{"formula": "amorphous SiO2 surface with a coverage of 4.1 OH/nm²", "case": "etch step (*O)3SiF + Cl2(g) → (*O)2SiClF + *OCl (Cl2 breaking the Si-O back bond), fourfold-coordinated Si, initially 1.59 Å from F and 1.60/1.63/1.63 Å from its O neighbors, 1.63 Å bond dissociates, 1.45 nm² simulation cell", "xc": "r2SCAN+rVV10", "remark": "its electronic state is in doubt; one patch of a glass that a learned potential made; one site of one small amorphous model; the reference surface relaxed to a lower form; the surface is metastable, as it has a lower form", "Si-Cl distance at the transition state (a bond that the reaction forms) [Å]": 2.14, "O-Cl distance at the transition state (a bond that the reaction forms) [Å]": 2.31, "TS bond distance of the Cl–Cl bond cleaved in the reaction [Å]": 2.59, "silicon–oxygen separation in the transition state for the bond that breaks [Å]": 2.18}